Q: What does OFR2 give for ordered Ga₀.₁₂₅Al₀.₈₇₅P₀.₂₅As₀.₇₅ (space group Pm)?
A: The harmonic average of the effective mass of holes over crystal directions is 0.269 m_e.

Q: What does DFT-PBEsol give for BiO₂ (space group C2/c) (under biaxial strain of +3% in the (001) plane) (remark: doubtful)?
A: The harmonic average of the effective mass of holes over crystal directions is 1.793 m_e.

Task: estimate the DFT-r2SCAN result for Tl4AsP3S8Se8 (space group C2).
Answer: harmonic average of the effective mass of holes over crystal directions 0.652 m_e

Q: What does DFT (LDA) give for an atomically thin sheet of PbI₂ (+1% in-plane biaxial strain)?
A: The harmonic average of the effective mass of holes over crystal directions is 0.971 m_e.

Q: What does DFT-PBEsol give for ordered NaZnAs₀.₅P₀.₅ (space group P4̄m2) (remark: doubtful: the gap is so narrow that the bands may be inverted)?
A: The harmonic average of the effective mass of holes over crystal directions is 0.064 m_e.

Q: What does DFT-r2SCAN give for Cs₃AgH₄ (space group Imm2) (remark: doubtful)?
A: The harmonic average of the effective mass of holes over crystal directions is 1.232 m_e.

Q: What does DFT-r2SCAN give for Na₂LaScTe₄ (space group P2/m)?
A: The harmonic average of the effective mass of holes over crystal directions is 0.414 m_e.

Q: What does DFT-PBEsol give for K₂CdSnI₆ (space group R3) (+2% biaxial strain in (0001), no Poisson relaxation)?
A: The harmonic average of the effective mass of holes over crystal directions is 0.688 m_e, the E_strain is 4.431 meV atom⁻¹ and the average in-plane normal stress (+ tensile, − compressive) is 0.861 GPa.

Q: What does DFT-r2SCAN give for Cu₂MgCl₄ (space group Aem2) (under an applied pressure of 1 GPa) (remark: doubtful: this method may have relaxed the cell to another structure than the given one)?
A: The harmonic average of the effective mass of holes over crystal directions is 1.808 m_e.

Task: estimate the HSE06+D3 result for C₃₄H₅₄S₂ (space group P1̄) (remark: doubtful).
Answer: harmonic average of the effective mass of holes over crystal directions 3.396 m_e

Q: What does DFT-r2SCAN give for MgAg2ZrSe4 (space group I-4) (+3.6% biaxial strain in the (001) plane)?
A: The harmonic average of the effective mass of holes over crystal directions is 1.106 m_e, the E_strain is 6.681 meV atom⁻¹ and the average in-plane normal stress (+ tensile, − compressive) is 1.079 GPa.

Task: estimate the DFT-r2SCAN result for Zn4ScGaO7 (space group P63/mmc).
Answer: harmonic average of the effective mass of holes over crystal directions 1.128 m_e

Task: estimate the r2SCAN+D3(BJ) result for ordered Cd₀.₃₇₅Hg₀.₆₂₅O (space group P1) (under an applied pressure of 6 GPa) (remark: doubtful).
Answer: harmonic average of the effective mass of holes over crystal directions 1.204 m_e

Q: What does DFT-r2SCAN give for LuBiSi₂O₇ (space group C2)?
A: The harmonic average of the effective mass of holes over crystal directions is 1.251 m_e and the median of the optical transition energies is 9.551 eV.

Q: What does SCAN+rVV10 give for Fr2PdF6 (space group Fm-3m)?
A: The harmonic average of the effective mass of holes over crystal directions is 2.832 m_e.

Task: estimate the r2SCAN+D3(BJ) result for ordered As₂Te₁.₅S₁.₅ (space group Cm) (remark: doubtful).
Answer: harmonic average of the effective mass of holes over crystal directions 0.675 m_e

Task: estimate the DFT-r2SCAN result for Cs₂InBr₅ (space group P4/mmm) (remark: doubtful).
Answer: harmonic average of the effective mass of holes over crystal directions 1.278 m_e

Q: What does DFT-PBEsol give for ZnO (space group P3m1) (-1.2% uniaxial strain along [11-20])?
A: The harmonic average of the effective mass of holes over crystal directions is 0.391 m_e, the median of the optical transition energies is 5.741 eV, the E_strain is 0.664 meV atom⁻¹ and the uniaxial stress σ (positive in tension) is -1.388 GPa.
Experiment gives unstrained ZnO (wurtzite, P63mc) a hole mass of 0.59 m_e.

Task: estimate the rVV10 result for orthorhombic benzene (C₆H₆) (under biaxial strain of +2.25% in the (010) plane).
Answer: harmonic average of the effective mass of holes over crystal directions 2.313 m_e, E_strain 0.348 meV atom⁻¹ and average in-plane normal stress (+ tensile, − compressive) 0.221 GPa

Q: What does r2SCAN+rVV10 give for Sn4H8N2S2 (space group C2/c) (+1% biaxial strain in the (001) plane)?
A: The harmonic average of the effective mass of holes over crystal directions is 2.555 m_e, the E_strain is 0.240 meV atom⁻¹ and the average in-plane normal stress (+ tensile, − compressive) is 0.240 GPa.

Q: What does DFT-r2SCAN give for LiLuPdGe (space group F4̄3m)?
A: The harmonic average of the effective mass of holes over crystal directions is 0.192 m_e, the G_VRH is 42.98 GPa, the Hill Young's modulus EH is 112.9 GPa, the stiffness matrix element C11 is 131.5 GPa and the stiffness matrix element C12 is 85.75 GPa.

Q: What does r2SCAN+D3(BJ) give for ordered Sr₀.₅Ca₀.₅Bi₂O₄ (space group Cm) (remark: doubtful)?
A: The harmonic average of the effective mass of holes over crystal directions is 1.831 m_e.

Q: What does DFT-r2SCAN give for InS (space group Pnnm) (uniaxial strain ε = -1.5% along [100])?
A: The harmonic average of the effective mass of holes over crystal directions is 0.513 m_e, the E_strain is 0.273 meV atom⁻¹ and the uniaxial stress σ (positive in tension) is -0.189 GPa.

Q: What does AM05 give for Li₂GeSe₃ (space group Imm2)?
A: The harmonic average of the effective mass of holes over crystal directions is 0.966 m_e.